Simulation summary

MeNH2 adsorbed on Si(111), with one H on each top Si atom, non-dissociative adsorption, θ = 0.87 nm⁻²; RPA@PBEsol//r²SCAN+rVV10 (remark: not checked against measurements); adsorption energy E$_{ads}$ (negative = exothermic): -0.13 eV
Zr(OEt)4 adsorbed on α-cristobalite SiO2(101) with 4.9 single silanols per nm², non-dissociative adsorption, θ = 0.61 nm⁻²; ωB97M-V//r²SCAN+rVV10 (remark: the same calculation in r2SCAN+rVV10 missed its lab check; counts from the monomer, though the vapour can be largely dimers); adsorption energy E$_{ads}$ (negative = exothermic): -1.48 eV
AsH$_3$ on hydroxylated monoclinic ZrO$_2$(-111) with 4.5 bridging OH per nm², non-dissociative adsorption, θ = 0.75 nm⁻²; r²SCAN+rVV10 (remark: not checked against measurements); adsorption energy E$_{ads}$ (negative = exothermic): -0.53 eV
N adatom on clean α-Al$_2$O$_3$(0001), surface coverage 0.73 /nm²; r²SCAN+rVV10 (remark: not checked against measurements); adsorption energy E$_{ads}$ (negative = exothermic): -0.99 eV; energy of adsorption from half an isolated N$_2$ molecule: 3.80 eV
adsorbed NH$_2$ on a hydroxylated monoclinic HfO$_2$(-111) slab with 2.3 terminal OH, 2.3 bridging OH and 2.3 H$_2$O per square nanometre, non-dissociative adsorption, θ = 0.76 nm⁻²; HSE06-D3//r²SCAN+rVV10 (remark: not checked against measurements); adsorption energy E$_{ads}$ (negative = exothermic): -0.94 eV
F atom adsorbed on Mo(110) at an I precoverage of 6.2 nm⁻², surface cell area 1.12 nm²; optB88-vdW//rev-vdW-DF2 (remark: the same calculation in rev-vdW-DF2 missed its lab check on clean surfaces); E$_{ads}$ (negative if bound): -4.89 eV; weakening of adsorption relative to the clean surface (positive if weaker): 0.29 eV
O3 adsorbed on Ru(0001) precovered with 1.9 acac per nm², 1.59 nm² cell, acac: acetylacetonate; optB88-vdW//rev-vdW-DF2 (remark: the same calculation in rev-vdW-DF2 missed its lab check on clean surfaces; includes a transfer of charge that depends on the cell, and is probably overstated; an adsorbed state may be short-lived; only a state on top of the layer, and a chemisorbed one may have been missed; it may split as it lands); E$_{ads}$ (negative if bound): -0.72 eV